Calculated properties

rock-salt CHf (Fm-3m, #225), neutral C vacancy (V_C); r2SCAN; vacancy-induced change in total magnetic moment 0.00 μ_B
ScMo (Pm-3m); a calculation of the electrons' pair interaction (RPA screening on LDA's bands); screened Coulomb interaction parameter μ 0.56
Ge15MoO56Sc16 (R-3m, #166); HSE06; calculated band gap 2.1 eV
PPd8Zn2 (C2/m, #12); r2SCAN; G 37 GPa; Young's modulus E 102 GPa
AlOSr3 (Pm-3m, #221); r2SCAN; E_f -1.3 eV atom⁻¹
Na2LaCu2Te4 (C2/m), no spin; r²SCAN+rVV10; E_f -0.9 eV atom⁻¹
Hf2O12RbSb3 (R-3c, #167); a fit to the RPA's screening (on r²SCAN's bands); screening parameter μ 1.24 Å⁻¹
Ta4Nb5W2 (P-1); r2SCAN; E_f 0.0 eV atom⁻¹
AlCuS4Sn (P4_122, #91), (211) surface plane; r2SCAN (remark: may be polar); surface formation energy 0.6 J/m²
Ag16B8BiGa7S32 (I-4, #82), (100) surface plane; r2SCAN (remark: perhaps lowered by a distortion); surface formation energy 0.7 J/m²
Th2HTe3 (Pnma); r2SCAN; compression modulus 69 GPa
HoSc(BO3)2 (R-3); HSE06 (remark: without spin-orbit coupling); HSE06 Fermi surface complexity factor for electrons 2.8; m_e* (HSE06, lightest direction) 1.61 mₑ; HSE06 electron effective mass along the heaviest direction 1.93 mₑ; min[E_CB2(k) − E_CB1(k)] for k near the CBM (HSE06) 0.38 eV; assured electron complexity factor (HSE06) 2.8; assured HSE06 electron DOS effective mass 3.35 mₑ